According to r2SCANh, ZnAlON (I4_1md, No. 109) has a theoretical Eg (direct) of 3.25 eV, a density of 5.64 g/cc and a signed distance to the hull of all other phases (positive above) of 215 meV/atom.

At the r2SCAN0 level, Na4Hf3O7(O2) (P2_12_12_1, No. 19) shows a theoretical Eg (direct) of 7.46 eV, a density of 6.37 g/cc and a signed distance to the hull of all other phases (positive above) of 117 meV/atom.

At the HSE06 level, Be2PoSe (I-42d, No. 122) shows a theoretical Eg (direct) of 2.49 eV, a density of 6.15 g/cc and a signed distance to the hull of all other phases (positive above) of 46 meV/atom.

According to HSE06, LiAlSiTe4 (I-4, No. 82) has a theoretical Eg (direct) of 2.64 eV.